First-principles data

* B2 CoFe(110) slab, 8.0 Å thick layer: DFT-r2SCAN work function 4.86 eV